regular Si-Si bond with added H and F near the interface of Si4O5N2 on Si(001), Si side of interface 1, d = 1.0 Å
functional: DFT (r2SCAN)
remark: one site in one model; this method missed its lab check
Si-H bond length (charge state 0): 1.501 Å
harmonic Si-H stretch wavenumber (charge state 0): 2105 cm-1
anharmonic Si-H stretch wavenumber (charge state 0): 2028 cm-1
harmonic Si-D stretch wavenumber (charge state 0): 1515 cm-1
anharmonic Si-D stretch wavenumber (charge state 0): 1474 cm-1